DFT results

amorphous mixed oxide of indium, gallium and zinc in the atomic proportions 3:1:2, O atom (neighbours Zn at 2.06 Å (which has 4 O), In at 2.09 Å (6 O), In at 2.12 Å (5 O); 2.38 Å from the defect) at interstitial H (charge 0; as H on metal; nearest metals Zn at 1.7 Å, Zn at 1.9 Å, Zn at 2.7 Å, In at 3.0 Å and Zn at 3.1 Å) by DFT-r2SCAN (remark: a learned potential made the glass; the structure isn't a minimum in HSE06; this form is never the stable one in HSE06) => s-projected atomic spin population (PAW sphere) 0.007 electrons, p component of the local spin magnetization in the PAW sphere 0.115 electrons
a-Ga-Zn-O (cation ratio Ga:Zn = 5:1), H atom (neighbours Zn at 1.83 Å (which has 4 O); nearest O at 2.27 and 2.40 Å) with the most spin in its sphere at interstitial H (charge 0; as H on metal; nearest metals Zn at 1.8 Å, Zn at 2.3 Å, Ga at 2.5 Å, Ga at 2.9 Å and Ga at 3.1 Å) by HSE06 on r2SCAN geometries (remark: a learned potential made the glass; this form is never the stable one in HSE06) => s-projected atomic spin population (PAW sphere) 0.316 electrons
amorphous mixed oxide of indium, gallium and zinc in the atomic proportions 1:2:1, O atom (neighbours Ga at 1.87 Å (which has 4 O), Ga at 1.93 Å (3 O), Zn at 1.96 Å (4 O), In at 2.64 Å (5 O); 2.91 Å from the defect) at an O vacancy (charge +1; the missing O was bonded to 1 In and 2 Ga; nearest metals Ga at 1.8 Å, Ga at 2.3 Å, In at 3.3 Å, In at 3.3 Å and Ga at 3.5 Å) by HSE06 on r2SCAN geometries (remark: a learned potential made the glass; this form is never the stable one in HSE06) => s-projected atomic spin population (PAW sphere) 0.009 electrons, p component of the local spin magnetization in the PAW sphere 0.050 electrons
amorphous mixed oxide of indium, gallium and zinc in the atomic proportions 1:4:1, O atom (neighbours Ga at 1.82 Å (which has 4 O), Ga at 1.85 Å (4 O), Zn at 2.05 Å (5 O); 2.32 Å from the defect) at interstitial H (charge 0; as H on metal; nearest metals Zn at 1.7 Å, Ga at 2.1 Å, Ga at 2.6 Å, Ga at 2.7 Å and Ga at 3.1 Å) by HSE06 on r2SCAN geometries (remark: a learned potential made the glass; this form is never the stable one in HSE06) => s-projected atomic spin population (PAW sphere) 0.005 electrons, p component of the local spin magnetization in the PAW sphere 0.077 electrons